{"formula": "C13H10N4O5", "sg": "C2", "xc": "HISS", "effective mass of electrons [m0]": 3.36}
{"formula": "H6MgSr2", "sg": "P-3m1", "case": "+2% uniaxial strain along [11-20]", "xc": "mBEEF", "remark": "doubtful", "effective mass of electrons [m0]": 0.45}
{"formula": "Ca2CoPdZn", "sg": "Imm2", "case": "on the lattice of Ca2IrPdZn", "xc": "vdW-DF2", "mean density of states in a window of roughly ±0.2 eV centred on E_F [states/eV per atom]": 0.605, "spin polarization near the Fermi level [%]": -17.55, "largest on-site spin moment [μ_B]": 0.243}
{"formula": "InO4V", "sg": "Cmcm", "case": "+3% biaxial strain in the (001) plane, other dimensions held", "xc": "DD-r²SCANH", "calculated minimum direct band gap [eV]": 5.927}
{"formula": "tetragonal BiOBr", "sg": "P4/nmm", "xc": "M05", "calculated minimum direct band gap [eV]": 4.622, "observed": "smallest direct gap = 3.0 eV (293 K, optical absorption)"}
{"formula": "AgCu6Ni", "sg": "Pmm2", "case": "+2% biaxial strain in the (010) plane", "xc": "EAM (force field)", "mean atomic volume [Å3/atom]": 13.0}
{"formula": "ZnNiN", "sg": "P4/mmm", "xc": "DFT (PBEsol)", "compression modulus [GPa]": 168}
{"formula": "O4TiV", "sg": "Pmc2_1", "case": "+1.5% biaxial strain in the (001) plane", "xc": "SevenNet-0 (machine-learned potential)", "energy difference ΔE with respect to the unstrained lattice [meV per atom]": 2.663, "direction-averaged in-plane stress σ_ip (positive for tension) [GPa]": 1.726}